[r2SCAN meta-GGA] reduced-density amorphous InGaZnO4 (ρ = 5.53 g cm⁻³), O atom (bonded to 2 Ga and 1 Zn; 2.62 Å from the defect) at interstitial H (charge -1; as H on metal; nearest metals Ga at 1.7 Å, Ga at 2.0 Å, Zn at 2.9 Å, Ga at 2.9 Å and Ga at 3.4 Å) (remark: not checked against measurements; a learned potential made the glass; usually not the lowest form at this charge; includes a lasting rearrangement of the glass; without the cell's charged background, about 0.2 eV higher per unit of positive charge; with the core hole its sign may differ): initial-state chemical shift of the O 1s binding energy from its mean in the defect-free film = 0.04 eV, initial-state contribution to the O 1s binding energy shift, referenced to the same atom with no defect present = -0.33 eV
[r2SCAN meta-GGA] amorphous InGaO_x (In/Ga = 3/1), O atom (bonded to 3 In; to 4 In without the defect; 3.09 Å from the defect) at interstitial H (charge -1; as H on metal; nearest metals Ga at 1.5 Å, In at 2.3 Å, In at 2.5 Å, In at 3.3 Å and Ga at 3.4 Å) (remark: not checked against measurements; a learned potential made the glass; usually not the lowest form at this charge; includes a lasting rearrangement of the glass; without the cell's charged background, about 0.2 eV higher per unit of positive charge; with the core hole its sign may differ): initial-state chemical shift of the O 1s binding energy from its mean in the defect-free film = -0.38 eV, initial-state contribution to the O 1s binding energy shift, referenced to the same atom with no defect present = -0.16 eV
[r2SCAN meta-GGA] amorphous InZnO_x (In/Zn = 1/3), O atom (bonded to 1 In and 3 Zn; 3.07 Å from the defect) at an O vacancy holding one H (charge +1; as H on metal; the missing O was bonded to 1 In and 3 Zn; nearest metals Zn at 1.7 Å, In at 2.1 Å, Zn at 2.2 Å, Zn at 2.5 Å and Zn at 3.1 Å) (remark: not checked against measurements; a learned potential made the glass; without the cell's charged background, about 0.2 eV higher per unit of positive charge; with the core hole its sign may differ): initial-state chemical shift of the O 1s binding energy from its mean in the defect-free film = 0.14 eV, initial-state contribution to the O 1s binding energy shift, referenced to the same atom with no defect present = 0.09 eV
[r2SCAN meta-GGA] amorphous In-Ga-Zn oxide (In:Ga:Zn = 3:2:1), O atom (bonded to 1 In, 2 Ga and 1 Zn; 3.13 Å from the defect) at an O vacancy (charge +2; the missing O was bonded to 2 In and 2 Ga; nearest metals In at 2.2 Å, Ga at 2.2 Å, Ga at 2.3 Å, In at 2.4 Å and In at 3.0 Å) (remark: not checked against measurements; a learned potential made the glass; includes a lasting rearrangement of the glass; without the cell's charged background, about 0.2 eV higher per unit of positive charge; with the core hole its sign may differ): initial-state chemical shift of the O 1s binding energy from its mean in the defect-free film = -0.39 eV, initial-state contribution to the O 1s binding energy shift, referenced to the same atom with no defect present = 0.21 eV
[r2SCAN meta-GGA] a-InGaZnO (In:Ga:Zn = 1:3:6), O atom (bonded to 1 In and 2 Zn; 2.76 Å from the defect) at interstitial H (charge +1; as a hydroxyl; nearest metals Ga at 2.3 Å, Zn at 2.5 Å, In at 2.6 Å, In at 2.9 Å and Ga at 2.9 Å) (remark: not checked against measurements; a learned potential made the glass; without the cell's charged background, about 0.2 eV higher per unit of positive charge; with the core hole its sign may differ): initial-state chemical shift of the O 1s binding energy from its mean in the defect-free film = -0.50 eV, initial-state contribution to the O 1s binding energy shift, referenced to the same atom with no defect present = 0.11 eV
[r2SCAN meta-GGA] a-InGaZnO (In:Ga:Zn = 1:3:2), O atom (bonded to 1 In, 1 Ga and 1 Zn; 3.76 Å from the defect) at an O vacancy holding one H (charge +1; as H on metal; the missing O was bonded to 2 In, 1 Ga and 1 Zn; nearest metals In at 2.1 Å, In at 2.2 Å, Ga at 2.2 Å, Zn at 2.6 Å and Zn at 3.6 Å) (remark: not checked against measurements; a learned potential made the glass; without the cell's charged background, about 0.2 eV higher per unit of positive charge; with the core hole its sign may differ): initial-state chemical shift of the O 1s binding energy from its mean in the defect-free film = -0.16 eV, initial-state contribution to the O 1s binding energy shift, referenced to the same atom with no defect present = -0.03 eV
[r2SCAN meta-GGA] amorphous In-Ga-Zn oxide (In:Ga:Zn = 1:2:1), O atom (bonded to 1 In, 1 Ga and 1 Zn; 3.36 Å from the defect) at interstitial H (charge -1; as a hydroxyl; nearest metals In at 2.5 Å, In at 2.6 Å, In at 2.6 Å, Ga at 2.9 Å and In at 3.0 Å) (remark: not checked against measurements; a learned potential made the glass; it may ionize in a larger cell; metals trap two of the electrons, and in HSE06 such forms are almost never as stable as charge +1; includes a lasting rearrangement of the glass; without the cell's charged background, about 0.2 eV higher per unit of positive charge; with the core hole its sign may differ): initial-state chemical shift of the O 1s binding energy from its mean in the defect-free film = -0.24 eV, initial-state contribution to the O 1s binding energy shift, referenced to the same atom with no defect present = -0.09 eV
[r2SCAN meta-GGA] glassy Ga2O3, O atom (bonded to 3 Ga; 3.09 Å from the defect) at an O vacancy holding one H (charge -1; as H on metal; the missing O was bonded to 3 Ga; nearest metals Ga at 1.1 Å, Ga at 1.6 Å, Ga at 2.5 Å, Ga at 3.1 Å and Ga at 3.4 Å) (remark: not checked against measurements; a learned potential made the glass; metals trap two of the electrons, and in HSE06 such forms are almost never as stable as charge +1; without the cell's charged background, about 0.2 eV higher per unit of positive charge; with the core hole its sign may differ): initial-state chemical shift of the O 1s binding energy from its mean in the defect-free film = 0.39 eV, initial-state contribution to the O 1s binding energy shift, referenced to the same atom with no defect present = 0.26 eV
[r2SCAN meta-GGA] a-InGaZnO (In:Ga:Zn = 2:3:1), O atom (bonded to 3 Ga; 3.95 Å from the defect) at interstitial H (charge -1; as a hydroxyl; nearest metals Zn at 2.4 Å, In at 2.5 Å, In at 2.5 Å, In at 2.6 Å and In at 2.9 Å) (remark: not checked against measurements; a learned potential made the glass; metals trap two of the electrons, and in HSE06 such forms are almost never as stable as charge +1; includes a lasting rearrangement of the glass; without the cell's charged background, about 0.2 eV higher per unit of positive charge; with the core hole its sign may differ): initial-state chemical shift of the O 1s binding energy from its mean in the defect-free film = 0.72 eV, initial-state contribution to the O 1s binding energy shift, referenced to the same atom with no defect present = -0.07 eV
[r2SCAN meta-GGA] amorphous InGaO_x (In/Ga = 1/2), O atom (bonded to 2 In and 1 Ga; 2.50 Å from the defect) at an O vacancy holding one H (charge -1; as H on metal; the missing O was bonded to 2 In and 1 Ga; nearest metals Ga at 1.5 Å, In at 2.0 Å, In at 2.4 Å, Ga at 3.0 Å and Ga at 3.4 Å) (remark: not checked against measurements; a learned potential made the glass; metals trap two of the electrons, and in HSE06 such forms are almost never as stable as charge +1; without the cell's charged background, about 0.2 eV higher per unit of positive charge; with the core hole its sign may differ): initial-state chemical shift of the O 1s binding energy from its mean in the defect-free film = -0.17 eV, initial-state contribution to the O 1s binding energy shift, referenced to the same atom with no defect present = -0.29 eV
[r2SCAN meta-GGA] amorphous InZnO_x (In/Zn = 5/1), O atom (bonded to 3 In and 1 Zn; 3.67 Å from the defect) at interstitial H (charge +1; as a hydroxyl; nearest metals In at 2.4 Å, Zn at 2.5 Å, In at 2.6 Å, Zn at 2.9 Å and In at 3.2 Å) (remark: not checked against measurements; a learned potential made the glass; without the cell's charged background, about 0.2 eV higher per unit of positive charge; with the core hole its sign may differ): initial-state chemical shift of the O 1s binding energy from its mean in the defect-free film = 0.23 eV, initial-state contribution to the O 1s binding energy shift, referenced to the same atom with no defect present = 0.29 eV
[r2SCAN meta-GGA] amorphous InZnO_x (In/Zn = 2/1), O vacancy holding one H (charge -1; with two electrons trapped on metals) (remark: not checked against measurements; a learned potential made the glass; without the cell's charged background, about 0.2 eV higher per unit of positive charge; with the core hole its sign may differ; most sites may ionize in a larger cell; some sites aren't minima in HSE06; most sites include a lasting rearrangement of the glass; most sites are probably less stable than at charge +1): initial-state O 1s BE shift (avg. over O within 4 Å of the defect vs. same atoms without it, avg. of 4 sites) = 0.05 eV, ΔBE(O 1s) (initial state, with defect minus without for the same atoms, mean over O at r ≤ 4 Å from the defect, min over 4 sites) = 0.01 eV, O 1s core-level shift ΔEB in the initial-state approximation, averaged over all O within 4 Å of the defect and referenced to those atoms without the defect (highest value among 4 sites) = 0.08 eV
[r2SCAN meta-GGA] a-InGaZnO (In:Ga:Zn = 2:1:1), O atom (bonded to 3 In and 1 Ga; 3.46 Å from the defect) at interstitial H (charge -1; as a hydroxyl; nearest metals Ga at 2.5 Å, Ga at 2.6 Å, In at 2.7 Å, In at 2.7 Å and In at 2.8 Å) (remark: not checked against measurements; a learned potential made the glass; metals trap two of the electrons, and in HSE06 such forms are almost never as stable as charge +1; includes a lasting rearrangement of the glass; without the cell's charged background, about 0.2 eV higher per unit of positive charge; with the core hole its sign may differ): initial-state chemical shift of the O 1s binding energy from its mean in the defect-free film = -0.12 eV, initial-state contribution to the O 1s binding energy shift, referenced to the same atom with no defect present = 0.19 eV
[r2SCAN meta-GGA] a-InGaZnO (In:Ga:Zn = 2:2:1), O atom (neighbours Ga at 1.83 Å (which has 4 O), Zn at 1.99 Å (4 O), In at 2.18 Å (6 O)), defect-free, melt-quenched sample 8 (remark: not checked against measurements; a learned potential made the glass): initial-state chemical shift of the O 1s binding energy from its mean in the defect-free film = -0.63 eV
[r2SCAN meta-GGA] amorphous GaZnO_x (Ga/Zn = 1/5), O atom (neighbours Zn at 1.81 Å (which has 3 O), Zn at 1.98 Å (4 O), Zn at 2.01 Å (4 O); 3.54 Å from the defect) at interstitial H (charge -1; as H on metal; nearest metals Zn at 1.6 Å, Zn at 1.8 Å, Zn at 2.6 Å, Ga at 2.9 Å and Zn at 3.2 Å) (remark: not checked against measurements; a learned potential made the glass; usually not the lowest form at this charge; without the cell's charged background, about 0.2 eV higher per unit of positive charge; with the core hole its sign may differ): initial-state chemical shift of the O 1s binding energy from its mean in the defect-free film = -0.18 eV, initial-state contribution to the O 1s binding energy shift, referenced to the same atom with no defect present = -0.46 eV
[r2SCAN meta-GGA] a-InGaZnO (In:Ga:Zn = 4:1:1), O atom (bonded to 2 In, 1 Ga and 1 Zn; to 1 In, 1 Ga and 1 Zn without the defect; 3.27 Å from the defect) at interstitial H (charge -1; as a hydroxyl; nearest metals Zn at 2.5 Å, In at 2.8 Å, In at 2.8 Å, Ga at 3.0 Å and Ga at 3.1 Å) (remark: not checked against measurements; a learned potential made the glass; it may ionize in a larger cell; metals trap two of the electrons, and in HSE06 such forms are almost never as stable as charge +1; without the cell's charged background, about 0.2 eV higher per unit of positive charge; with the core hole its sign may differ): initial-state chemical shift of the O 1s binding energy from its mean in the defect-free film = 0.25 eV, initial-state contribution to the O 1s binding energy shift, referenced to the same atom with no defect present = 0.10 eV